Within DFT (r2SCAN), Ga2AlPAs2 (Imm2) is found to have a mean atomic volume of 22.0 Å3/atom.
half-Heusler TiPtGe (F-43m) (under 3 GPa) was studied in DFT (r2SCAN), where its mean atomic volume equals 17.3 Å3/atom.